Simulation summary

With DFT-r2SCAN, we obtain for Au2Pt5Hf [I4/mmm, no. 139] an absorptive part of the interband relative permittivity at 0.5 eV of 97, an absorptive part of the interband relative permittivity at 0.75 eV of 66, an absorptive part of the interband relative permittivity at 1 eV of 49, an absorptive part of the interband relative permittivity at 1.25 eV of 47, an absorptive part of the interband relative permittivity at 1.5 eV of 35 and an absorptive part of the interband relative permittivity at 2 eV of 31.
With DFT-r2SCAN, we obtain for In2NbTi3N2 [P3m1, no. 156] an absorptive part of the interband relative permittivity at 3 eV of 14 and an absorptive part of the interband relative permittivity at 5 eV of 11.
With DFT-r2SCAN, we obtain for Ca2Au2Zn3 [C2/m] an absorptive part of the interband relative permittivity at 0.5 eV of 82, an absorptive part of the interband relative permittivity at 0.75 eV of 66, an absorptive part of the interband relative permittivity at 1 eV of 49, an absorptive part of the interband relative permittivity at 1.25 eV of 31, an absorptive part of the interband relative permittivity at 1.5 eV of 17 and an absorptive part of the interband relative permittivity at 2 eV of 13.
Calculations on Ag2RuY3 [P4/mmm, no. 123] with DFT-r2SCAN yield an absorptive part of the interband relative permittivity at 3 eV of 7.4 and an absorptive part of the interband relative permittivity at 5 eV of 8.0.